Simulation summary

compound, space group, system, expt., functional, remark, result
Ca3AsPO7, "I4mm, No. 107", -, -, PBE+D3(BJ), -, DOS within ~0.4 eV of E_F 0.103 states/eV per atom
SnGeO4, -, "atomically thin sheet, +0.8% uniaxial strain along a shortest lattice vector", -, rSCAN, -, ionization potential (IP) 8.88 eV
4H-SiC, -, -, "SiC (3C, F-43m): smallest direct gap = 6.0 eV (298 K)", AM05, -, theoretical smallest direct gap 3.251 eV
RuWC2, "P3m1, No. 156", -, -, GGA-PBEsol, -, ΔH_f 0.60 eV/atom
PbGeO2, "Cmc21, No. 36", -, -, GGA-PBEsol, -, average volume per atom 15.9 Å3/atom
B2PN, "P-4m2, No. 115", -2.4% biaxial strain in the (001) plane, -, GFN1-xTB (tight binding), doubtful, effective mass of electrons 0.62 m_0
K4SrSe2F2, P4/mmm, -, -, PBEsol+D3(BJ), doubtful: it includes the strain energy of another functional's geometry, ΔH_f -1.68 eV/atom
Cu3AsS4, Pmn21, -1.6% biaxial strain in the (001) plane, -, GGA-PBE, -, E_strain 4.757 meV atom⁻¹; mean in-plane stress σ_∥ (positive = tensile) -2.477 GPa
VSnS4, "C2/m, No. 12", -, -, PBE+D3(BJ), -, shortest V–neighbor distance in the first coordination shell 2.363 Å; longest center-to-vertex distance in the V coordination polyhedron 2.400 Å
LaPd2Si2, "I4/mmm, No. 139", -, -, GGA-PBE, without LO-TO splitting, top zone-centre optical mode 357 cm^-1
HfSiC2, "P3m1, No. 156", -, -, r²SCAN, -, effective mass of electrons 0.56 m_0
BaSbPO2, P4/mmm, -, -, r²SCAN, -, theoretical band-gap energy 0.00 eV